Calculated properties

r2SCAN on HSE06 geometries gives a substitutional tantalum impurity at the zirconium site next to interstitial oxygen (Ta_Zr–O_i) in monoclinic ZrO2 (space group P21/c) (charge 0, spin 1/2, about C1 symmetry, nucleus: Zr with 7 O at 2.06 to 2.30 Å, 3.12 Å from the atom with the most spin) (remark: this charge is never the stable one; the isotropic part lacks core polarization; in a test radical the isotropic part was over 25% off the all-electron value) an axial hyperfine parameter b of ⁹¹Zr (defined by A∥ = a + 2b) of 0.22 MHz.

DD-PBE0 on HSE06 geometries predicts that a substitutional nitrogen impurity at the oxygen site next to a substitutional strontium impurity at the hafnium site (NO–SrHf) in ordered Hf0.5Zr0.5O2 (space group Pc) (polar orthorhombic phase, Hf and Zr in alternate (001) planes, charge +2, spin 1/2, on the O site with 2 Hf and 1 Zr at a mean 2.11 Å, about C1 symmetry, nucleus: Zr with 6 O at 1.99 to 2.48 Å and 1 N at 2.23 Å, 2.23 Å from the atom with the most spin) (remark: the isotropic part lacks core polarization) has an axial hyperfine parameter b of ⁹¹Zr (defined by A∥ = a + 2b) of -6.05 MHz.